Formula, Space group, Case, Method, Remark, Result
TiZrSe₄, P2/m, "two-dimensional crystal, 2 ML", PBE+D3(BJ), -, ⟨d_NN⟩ 2.587 Å; z_max − z_min of the atomic positions 9.197 Å; average spacing between adjacent layers 5.982 Å
PdHf₂(1 0 0) surface, I4/mmm, 4.9 Å thick, DFT-PBEsol, -, N(E) within ~0.2 eV of E_F 1.000 states/eV per atom
PbCdSSe, I4̄m2, -, HSEsol, -, computed energy band gap 0.58 eV
D0a Ni₃Ta, -, -, DFT (LDA), doubtful: it includes the strain energy of another functional's geometry, heat of formation -0.36 eV per atom
ZnCd₂S₂Se, P3m1, -, HSE03, -, computed width of the largest electronic gap close to E_F 1.400 eV; computed ε(lowest unoccupied) − ε(highest occupied) 1.400 eV
Cu₃Zn₂Ca, Cmmm, -, PET-MAD-S 1.6 (machine-learned potential), -, heat of formation -0.22 eV per atom
Zr4Ru2N, Fd-3m, "neutral Ru interstitial, 28-atom cell", DFT-PBEsol, -, computed ε(lowest unoccupied) − ε(highest occupied) 0.000 eV
SnCdGe₂Te₂, R3m, -, PBE+D3(BJ), -, a-axis lattice constant 4.191 Å; c-axis length 35.63 Å; mass density 5.806 g/cm^3; ⟨d_NN⟩ 2.690 Å; average spacing between adjacent layers 11.88 Å
Co2ZrSi2, I4/mmm, -, DFT-PBE, -, N(E) within ~0.4 eV of E_F 0.568 states/eV per atom
VWO₄(0 1 0) surface, Cmmm, 6.7 Å thick, DFT (LDA), -, WF 5.99 eV
Al6As5P, Cm, -, DFT-PBEsol, doubtful: it includes the strain energy of another functional's geometry, heat of formation -0.45 eV per atom
ZnGaInO₄, Imma, "neutral zinc antisite on the indium site (ZnIn), 28-atom supercell", DFT (r2SCAN), -, average outward movement of the atoms coordinating the defect site -0.071 Å; greatest distance moved by any host atom 0.076 Å